tetragonal Rb₂TiClBr₅ (space group I4mm, No. 107) | PBEsol | volume: 31 Å³ per atom
orthorhombic Ga₇N₃P₃As (space group Imm2, No. 44) | r2SCAN | volume: 16 Å³ per atom
HfZr6In (space group Amm2), +0.8% uniaxial strain along [001] | PET-OMat-S (machine-learned potential) | volume: 23 Å³ per atom
monoclinic C₂ZnN₂Te₂ (space group C2/m, No. 12), under 0.5 GPa | r2SCAN+D3(BJ) | volume: 22 Å³ per atom